First-principles data

Task: estimate the DFT (r2SCAN) result for a Zn atom (bonded to 4 O; 2.96 Å from the defect) at an O vacancy holding one H (charge +1; as H on metal; the missing O was bonded to 1 In and 2 Zn; nearest metals Zn at 1.9 Å, In at 2.1 Å, Zn at 2.4 Å, Zn at 3.0 Å and Zn at 3.0 Å) in non-crystalline In–Ga–Zn oxide with [In]:[Ga]:[Zn] = 1:3:6 (remark: not checked against measurements; a learned potential made the glass; without the cell's charged background, about 0.2 eV higher per unit of positive charge; with the core hole its sign may differ).
Answer: initial-state Zn 1s core-level shift (CLS) from the mean Zn binding energy in the defect-free film 0.04 eV and Zn 1s binding energy shift without final-state effects, relative to the same atom in the absence of the defect 0.17 eV

Task: estimate the DFT (r2SCAN) result for a Zn atom (bonded to 4 O; 3.47 Å from the defect) at interstitial H (charge -1; as a hydroxyl; nearest metals Ga at 2.3 Å, Zn at 2.5 Å, Zn at 2.8 Å, Zn at 2.9 Å and Zn at 3.0 Å) in amorphous Ga-Zn oxide (Ga:Zn = 1:1) (remark: not checked against measurements; a learned potential made the glass; metals trap two of the electrons, and in HSE06 such forms are almost never as stable as charge +1; includes a lasting rearrangement of the glass; without the cell's charged background, about 0.2 eV higher per unit of positive charge; with the core hole its sign may differ).
Answer: initial-state Zn 1s core-level shift (CLS) from the mean Zn binding energy in the defect-free film -0.02 eV and Zn 1s binding energy shift without final-state effects, relative to the same atom in the absence of the defect 0.00 eV

Task: estimate the DFT (r2SCAN) result for a Zn atom (bonded to 4 O; 3.14 Å from the defect) at interstitial H (charge -1; as H on metal; nearest metals Zn at 1.6 Å, Zn at 1.7 Å, Zn at 2.4 Å, Zn at 2.6 Å and Zn at 3.1 Å) in a-In-Zn-O (cation ratio In:Zn = 1:5) (remark: not checked against measurements; a learned potential made the glass; usually not the lowest form at this charge; without the cell's charged background, about 0.2 eV higher per unit of positive charge; with the core hole its sign may differ).
Answer: initial-state Zn 1s core-level shift (CLS) from the mean Zn binding energy in the defect-free film -0.27 eV and Zn 1s binding energy shift without final-state effects, relative to the same atom in the absence of the defect 0.05 eV

Q: What does DFT (r2SCAN) give for a Zn atom (bonded to 3 O; to 4 O without the defect; 2.66 Å from the defect) at an O vacancy (charge +2; the missing O was bonded to 1 In and 3 Zn; nearest metals Zn at 1.8 Å, Zn at 2.7 Å, In at 3.1 Å, Zn at 3.5 Å and Ga at 3.6 Å) in non-crystalline In–Ga–Zn oxide with [In]:[Ga]:[Zn] = 2:1:2 (remark: not checked against measurements; a learned potential made the glass; includes a lasting rearrangement of the glass; without the cell's charged background, about 0.2 eV higher per unit of positive charge; with the core hole its sign may differ)?
A: The initial-state Zn 1s core-level shift (CLS) from the mean Zn binding energy in the defect-free film is 0.50 eV and the Zn 1s binding energy shift without final-state effects, relative to the same atom in the absence of the defect is 0.44 eV.

Q: What does DFT (r2SCAN) give for a Zn atom (neighbours O at 1.91, 1.97, 2.00 and 2.13 Å; nearest metal Ga at 2.74 Å; 2.55 Å from the defect) at interstitial H (charge +1; as a hydroxyl; nearest metals Zn at 2.4 Å, Zn at 2.5 Å, Zn at 2.5 Å, Zn at 2.6 Å and Zn at 2.6 Å) in a-Ga-Zn-O (cation ratio Ga:Zn = 1:5) (remark: not checked against measurements; a learned potential made the glass; without the cell's charged background, about 0.2 eV higher per unit of positive charge; with the core hole its sign may differ)?
A: The initial-state Zn 1s core-level shift (CLS) from the mean Zn binding energy in the defect-free film is 0.15 eV and the Zn 1s binding energy shift without final-state effects, relative to the same atom in the absence of the defect is 0.54 eV.

Q: What does DFT (r2SCAN) give for a Zn atom (bonded to 4 O; 3.26 Å from the defect) at an O vacancy (charge +2; the missing O was bonded to 1 In and 3 Zn; nearest metals Zn at 1.9 Å, In at 2.1 Å, Zn at 2.2 Å, Zn at 3.1 Å and Zn at 3.2 Å) in a-In-Zn-O (cation ratio In:Zn = 1:1) (remark: not checked against measurements; a learned potential made the glass; without the cell's charged background, about 0.2 eV higher per unit of positive charge; with the core hole its sign may differ)?
A: The initial-state Zn 1s core-level shift (CLS) from the mean Zn binding energy in the defect-free film is -0.43 eV and the Zn 1s binding energy shift without final-state effects, relative to the same atom in the absence of the defect is 0.08 eV.

Task: estimate the DFT (r2SCAN) result for a Zn atom (bonded to 4 O; 2.71 Å from the defect) at interstitial H (charge -1; as a hydroxyl; nearest metals In at 2.6 Å, Zn at 2.7 Å, In at 2.8 Å, Zn at 2.8 Å and Zn at 2.9 Å) in a-In-Zn-O (cation ratio In:Zn = 1:2) (remark: not checked against measurements; a learned potential made the glass; metals trap two of the electrons, and in HSE06 such forms are almost never as stable as charge +1; includes a lasting rearrangement of the glass; without the cell's charged background, about 0.2 eV higher per unit of positive charge; with the core hole its sign may differ).
Answer: initial-state Zn 1s core-level shift (CLS) from the mean Zn binding energy in the defect-free film -0.65 eV and Zn 1s binding energy shift without final-state effects, relative to the same atom in the absence of the defect -0.13 eV

Q: What does DFT (r2SCAN) give for a Zn atom (bonded to 4 O; 3.91 Å from the defect) at an O vacancy (charge 0; the missing O was bonded to 4 In; nearest metals In at 1.7 Å, In at 1.9 Å, In at 2.1 Å, In at 2.6 Å and Zn at 3.2 Å) in amorphous In-Ga-Zn oxide (In:Ga:Zn = 5:1:3) (remark: not checked against measurements; a learned potential made the glass; it may ionize in a larger cell; with the core hole its sign may differ)?
A: The initial-state Zn 1s core-level shift (CLS) from the mean Zn binding energy in the defect-free film is 0.07 eV and the Zn 1s binding energy shift without final-state effects, relative to the same atom in the absence of the defect is 0.17 eV.

Task: estimate the DFT (r2SCAN) result for a Zn atom (neighbours O at 1.88, 1.98 and 2.06 Å; H at 1.71 Å; nearest metal Ga at 2.81 Å; 1.71 Å from the defect) at an O vacancy holding one H (charge +1; as H on metal; the missing O was bonded to 1 Ga and 2 Zn; nearest metals Zn at 1.9 Å, Zn at 2.1 Å, Ga at 2.1 Å, Zn at 2.8 Å and In at 3.3 Å) in amorphous InGaZnO4 (remark: not checked against measurements; a learned potential made the glass; includes a lasting rearrangement of the glass; without the cell's charged background, about 0.2 eV higher per unit of positive charge; with the core hole its sign may differ).
Answer: initial-state Zn 1s core-level shift (CLS) from the mean Zn binding energy in the defect-free film 0.72 eV and Zn 1s binding energy shift without final-state effects, relative to the same atom in the absence of the defect 0.85 eV

Task: estimate the DFT (r2SCAN) result for a Zn atom (bonded to 4 O; 3.11 Å from the defect) at an O vacancy holding one H (charge -1; as H on metal; the missing O was bonded to 3 In; nearest metals In at 1.7 Å, In at 2.1 Å, In at 2.3 Å, Ga at 3.0 Å and Zn at 3.1 Å) in amorphous In-Ga-Zn oxide (In:Ga:Zn = 4:2:3) (remark: not checked against measurements; a learned potential made the glass; it may ionize in a larger cell; metals trap two of the electrons, and in HSE06 such forms are almost never as stable as charge +1; without the cell's charged background, about 0.2 eV higher per unit of positive charge; with the core hole its sign may differ).
Answer: initial-state Zn 1s core-level shift (CLS) from the mean Zn binding energy in the defect-free film 0.03 eV and Zn 1s binding energy shift without final-state effects, relative to the same atom in the absence of the defect 0.22 eV

Task: estimate the DFT (r2SCAN) result for a Zn atom (bonded to 4 O; to 5 O without the defect; 2.43 Å from the defect) at interstitial H (charge +1; as a hydroxyl; nearest metals Ga at 2.3 Å, Ga at 2.4 Å, Zn at 2.4 Å, Ga at 2.7 Å and Ga at 2.8 Å) in a-Ga-Zn-O (cation ratio Ga:Zn = 5:1) (remark: not checked against measurements; a learned potential made the glass; without the cell's charged background, about 0.2 eV higher per unit of positive charge; with the core hole its sign may differ).
Answer: initial-state Zn 1s core-level shift (CLS) from the mean Zn binding energy in the defect-free film 0.07 eV and Zn 1s binding energy shift without final-state effects, relative to the same atom in the absence of the defect 0.14 eV

Q: What does DFT (r2SCAN) give for a Zn atom (bonded to 4 O; 2.09 Å from the defect) at an O vacancy holding one H (charge +1; as H on metal; the missing O was bonded to 2 Ga and 2 Zn; nearest metals Ga at 1.8 Å, Zn at 2.1 Å, Ga at 2.4 Å, Zn at 2.6 Å and Ga at 3.4 Å) in amorphous Ga-Zn oxide (Ga:Zn = 2:1) (remark: not checked against measurements; a learned potential made the glass; without the cell's charged background, about 0.2 eV higher per unit of positive charge; with the core hole its sign may differ)?
A: The initial-state Zn 1s core-level shift (CLS) from the mean Zn binding energy in the defect-free film is 0.53 eV and the Zn 1s binding energy shift without final-state effects, relative to the same atom in the absence of the defect is 0.16 eV.